{"formula": "Bi8Ga15IrO36", "sg": "P2", "xc": "r2SCANh", "calculated band gap [eV]": 2.29}
{"formula": "Ag15GaBP15N32", "sg": "I-4", "xc": "r2SCANh", "calculated band gap [eV]": 2.26}
{"formula": "WMoTe4", "sg": "Pmc21", "xc": "HSE06", "calculated band gap [eV]": 1.16}
{"formula": "MnCr6Hf4VO32", "sg": "Cm", "xc": "HSE06", "calculated band gap [eV]": 1.85}